Simulation summary

Compound, Space group, System, Functional, Remark, Result
α-Al2O3, R-3c, "C on O's site, net spin 0 μB at charge +2 and 1 μB at charge +1", HSE06 hybrid DFT, it has rearranged away from the named sites; a lower electronic state was found; one charge is never the lowest (negative U); such energies were too low in their lab check, "vertical optical emission energy, conduction band to defect, charge +2 before capture 0.82 eV; vertical defect-to-conduction-band transition energy, initial charge +1 7.51 eV; classical (Franck-Condon) emission energy for radiative hole capture at charge +1 0.60 eV; vertical excitation energy from the VBM to the defect level, initial charge state +2 7.30 eV"
reaction Ti(CH₃)Cl* → Ti(CH₃)* + Cl* on Al-terminated Al₃Ti(110) precovered with 5.7 Al(CH₃) per nm², -, periodic surface cell of 1.4 square nanometres, rev-vdW-DF2, "this method missed its lab check on clean surfaces' barriers; the layer has a lower arrangement that the search missed; the barrier may be too high, as the path starts above the reactants' lowest state; the layer rearranges into a higher form than its reference, and a lower one may exist; the search may have missed a lower arrangement of the layer", "activation energy from the adsorbed reactant 0.93 eV; change in transition-state energy from the clean surface, with both energies relative to the gas -0.16 eV"
"Ge(110), each top Ge atom capped by one H, after adsorption of 0.7 HF nm⁻²", -, "removal of one surface atom as GeHF(g), in-plane supercell area: 1.36 nm2", RPBE//r²SCAN+rVV10, "not checked against measurements; a rebuilt layer, which a real surface needn't reach; an upper bound", "lowest removal energy found among the sites, with any ligands supplied by the surface 2.29 eV"
Si(110) with a single hydrogen atom chemisorbed on each first-layer silicon atom, -, "etch step (*Si)(*SiH)SiBr2 + Br2(g) → (*SiH)SiBr3 + *SiBr (Br2 breaking the Si-Si back bond; once the site has reacted with 1 HBr), lateral cell size: 1.25 nm²", HSE06-D3(BJ)//r²SCAN+rVV10, "its k-points omit Γ, so the gap may be too wide; the group breaks off before the etchant binds", "computed HOMO–LUMO gap of the thin slab at the transition state, including surface states 1.33 eV"
zircon-type hafnium silicate, -, "complex of Si-site P and Hf-site Ti, charge -1, spin 1, about Cs symmetry, nucleus: Ti with 7 O at 2.13 to 2.46 Å, part of the defect and with the most spin", r²SCAN on HSE06 geometries, -, spin density integrated over the atom's Voronoi cell 1.694 electrons
reaction Mo((CH3)3CN)2Cl2* → Mo((CH3)3CN)2Cl* + Cl* on Mo(110) precovered with 6.8 Cl per nm², -, periodic surface cell of 1.75 square nanometres, r²SCAN+rVV10//rev-vdW-DF2, the same calculation in rev-vdW-DF2 missed its lab check on clean surfaces' barriers; an earlier saddle may be higher, transition-state energy relative to the gas-phase reactant -2.00 eV
wurtzite AlN, P63mc, "Sb on N's site, charge -1, spin 1/2, about Cs symmetry, nucleus: Al with 4 N at 1.90 to 1.94 Å, 3.24 Å from the atom with the most spin", PBEsol on HSE06 geometries, the isotropic part lacks core polarization, isotropic component of the aluminum-27 hyperfine interaction 52.2 MHz; ²⁷Al anisotropic hyperfine constant b (A∥ = a + 2b) 0.78 MHz
"Ni/Si-terminated NiSi(111) precovered with 1.9 (EtCp) per nm², with SiH₂Cl adsorbed", -, periodic surface cell of 1.54 square nanometres, rev-vdW-DF2, -, net charge of the adsorbed species by Bader analysis -0.21 e; adsorption-induced work function change 0.25 eV; ω_max of the adsorbate (harmonic) 2126 cm-1
amorphous indium titanium oxide (In:Ti = 5:1 in atomic ratio) with interstitial hydrogen, -, "charge state +1, H forms a hydroxyl on an O with three In neighbours (2.22, 2.22, 2.24 Å), nearest other O 1.62 Å from H", r2SCAN meta-GGA, a learned potential made the glass; this method's wavenumbers just missed their lab check, harmonic vibrational frequency of the O-H stretch 2965 cm-1; O–H distance 1.002 Å; net atomic charge of H from Bader analysis 0.61 e
a-HfO₂ on a-In₂O₃, -, O atom (bonded to 3 Hf at 2.15 to 2.60 Å and 1 In at 2.18 Å; 2.3 Å from the defect's centre; 0.4 Å into the amorphous HfO2 from the interface) at an O vacancy (charge +2; at the interface) in a stack, PBEsol ΔSCF on HSE06 geometries, atoms' shifts narrowly missed their lab check; one small model of the interface; includes a wider rearrangement of the stack, O 1s CLS vs. the same atom with the defect absent 0.53 eV; initial-state contribution to the O 1s core-level shift relative to the same atom without the defect 0.66 eV; final-state contribution to the O 1s core-level shift relative to the same atom without the defect -0.13 eV
InSb (F-43m) with Ge replacing 6.25% of the Sb atoms (9.0×10²⁰ cm⁻³), -, "periodically arranged neutral impurities, cell dimensions from r2SCAN+rVV10 for the undoped crystal, no spin-orbit interaction", LAK on r²SCAN geometries, not checked against measurements, "depth of EF below the valence-band edge for rigid undoped-host bands with the same hole count 0.305 eV; DOS at the Fermi level in the rigid-band approximation (undoped host, same hole density) 4.9e+21 per eV per cm³"
"amorphous Si₂N₂O with 1.7 NH₂, 3.4 OH and 3.4 NH per nm²", -, "recoil ejection of Si(NH2) from the surface, single trajectory, 21.56 eV kick to the whole Si(NH₂) group along the outward normal (2 Si-O and 1 Si-N surface bonds, Si 2.33 Å below the topmost atom), 1.18 nm² surface cell at 0 K", r²SCAN molecular dynamics, a learned potential made the glass, "peak restoring force on the Si(NH₂) group 12.15 eV/Å; height gain of the Si(NH₂) at peak restoring force 0.940 Å; angle of departure from the surface normal as the recoiling Si(NH₂) comes clear 14 °; E_trans,∥(Si(NH₂)) on clearing the surface 0.13 eV; kinetic energy of the Si(NH₂) group about its centre of mass as it comes free 0.28 eV; total kinetic energy of the slab atoms at the moment the Si(NH₂) comes clear 4.42 eV"
gas-phase proton-transfer reaction TaBr₄Cl + HCl → TaBr₃Cl₂ + HBr, -, -, PBE0-D3(BJ)//ωB97X-D3(BJ), the same calculation in ωB97M-V missed its lab check on transition metals' reaction enthalpies, ΔH_rxn at 298 K -1.8 kJ mol⁻¹
N_O with added H near the a-Al₂O₃/a-InGaZnO₄ interface, -, "in the amorphous InGaZnO₄, 2.7 Å away from interface 2", HSE06 hybrid DFT, one site in one model; a metastable level; the passivant doesn't stay bonded at the defect; includes a wider rearrangement of the stack; an unsure charge correction; its depth differs with its charge; this method missed its lab check, "trap energy ET − EV for the +4/+3 transition, with respect to the a-InGaZnO₄ valence band 1.53 eV"
wurtzite GaN, P63mc, "Fe on Ga's site next to Sn on Ga's site, net spin 5 μB at charge +1 and 4 μB at charge 0, in a metastable form at charge 0", HISS, this method missed its lab check, donor level (1+/0) above Ev 2.29 eV; donor ionization energy (1+/0) 1.77 eV
non-crystalline In–Ga–Zn oxide with [In]:[Ga]:[Zn] = 1:4:1, -, "In atom (bonded to 5 O; 3.60 Å from the defect) at interstitial H (charge -1; as H on metal; nearest metals Ga at 1.8 Å, In at 1.9 Å, Ga at 2.2 Å, Ga at 3.2 Å and Ga at 3.3 Å)", LAK on r²SCAN geometries, "such values missed their lab check, which had only other elements; a learned potential made the glass; usually not the lowest form at this charge; includes a lasting rearrangement of the glass", ¹¹⁵In NMR quadrupolar coupling parameter C_Q -220 MHz
Al2Ca, Fd-3m, interstitial O next to a vacancy of Al, LAK + defect scattering theory, not checked against measurements, dilute-limit defect resistivity per at.% 26.0 μΩ cm per at.%
a 6-atom Re cluster on bare ZrN(100), -, unreacted with the surface, DFT (PBEsol), the same calculation in r2SCAN+rVV10 missed its lab check; the flat form isn't level, heaped or upright minus flat-lying energy difference -0.85 eV
δ-ZnCl₂(100) surface, -, "reaction Zn(PEt3)* + PEt3(g) → Zn(PEt3)2* at a top Zn atom (originally bonded to 4 Cl), in-plane supercell area: 1.82 nm2", HSE06-D3(BJ)//r²SCAN+rVV10, not checked against measurements, energy change on ligand uptake -0.92 eV
Pt-Al compound PtAl, P2₁3, "free-standing (100) slab, 0.73 nm thick,, film of 6 atomic layers, two mixed Al/Pt surfaces cut 0.92 Å above the underlying Al/Pt layer, top surface covered with an ordered hydrogen adlayer of 4.2 atoms nm⁻²", r2SCAN meta-GGA, -, "relaxed d_1,2 (top layer = 1) 0.778 Å; relaxed d_2,3 (top layer = 1) 1.619 Å; relaxed d_3,4 (top layer = 1) 0.831 Å"
Cl/O/W(110) (14.2 Cl nm⁻² adsorbed after ½ ML O in threefold hollows with 2×1 order), -, in-plane supercell area: 1.13 nm2, r²SCAN+rVV10, "a rebuilt layer, which a real surface needn't reach", mean net atomic charge (Bader) of added Cl with 1 W neighbours -0.47 e; average Cl-W distance for added Cl with 1 bonded W neighbors 2.275 Å
an In vacancy near the interface of pseudomorphic In0.5Ga0.5As on InP(001), -, "0.8 Å into the InP from interface 1, at a site bonded to 2 As + 2 P", r2SCAN meta-GGA, one site in one model; the defect moves or rebonds away from this site; not converged with the cell's size; a broken-symmetry spin state; the same calculation in HSE06 missed its lab check, U_eff = E(q+1) + E(q−1) − 2E(q) at q = 0 -0.32 eV
In₂O₃ in the amorphous phase, -, "O atom (neighbours In at 2.10 Å (which has 5 O), In at 2.15 Å (5 O), In at 2.17 Å (6 O), In at 2.18 Å (6 O)), undefected host, quenched structure no. 6, broadening width 1 eV, energies corrected to reproduce the experimental peak in ZnO", r²SCAN with a full core hole, such values missed their lab check; a learned potential made the glass, "O K-edge XANES onset energy at σ = 0.25 Mb 531.86 eV; centre of gravity of the oxygen K-edge X-ray absorption spectrum over 528–548 eV 538.61 eV; X-ray absorption peak energy Ep (O K edge, 1st of 4 peaks) 533.4 eV; position of the 2nd of 4 oxygen K-edge absorption peaks 538.7 eV; hν at O K-edge XAS peak 3 of 4 540.8 eV; O K-edge XAS peak position (4th of 4 peaks) 546.3 eV"
niobium phosphide, I4₁md, "free-standing (112) slab, 0.66 nm thick,, 6 atomic planes, asymmetric terminations, Nb-terminated upper surface with an ordered array of 3.4 O adatoms per nm², 300 K, current parallel to [11̄0]", PBEsol + non-self-consistent spin-orbit coupling on rescaled r²SCAN geometries, not checked against measurements, width-normalized ballistic conductance at ΔEF = -0.2 eV 1.96 G₀/nm; width-normalized ballistic conductance at ΔEF = -0.1 eV 1.92 G₀/nm; width-normalized ballistic conductance at ΔEF = +0.1 eV 2.07 G₀/nm; width-normalized ballistic conductance at ΔEF = +0.2 eV 2.68 G₀/nm